orthorhombic Sc2TeS2 (No. 71); r2SCAN; volume 25 Å³/atom
orthorhombic BaCdS2 (No. 62); HSEsol; net magnetic moment 0.0 μB/atom